Simulation summary

crystal & space group & case & theory & remark & common logarithm of the vacancy content per matrix atom that puts half of the H in H–vacancy complexes at 100 °C & common logarithm of the vacancy content per matrix atom that puts half of the H in H–vacancy complexes at 400 °C & common logarithm of the vacancy content per matrix atom that puts half of the H in H–vacancy complexes at 800 °C \\
\hline
Ti3SiC2 & P63/mmc & H trapped at a vacancy of Si & PBEsol on rescaled r2SCAN geometries & not checked against measurements & -13.9 & -7.8 & -4.9 \\